First-principles data

According to LDA, cubic TiFe4In (space group No. 216) (remark: doubtful) has an average DOS within approximately ±0.4 eV of the Fermi level of 0.881 states/eV per atom, a spin polarization around the Fermi energy of -7.32 % and a highest spin magnetic moment among all atomic sites of 1.775 μB.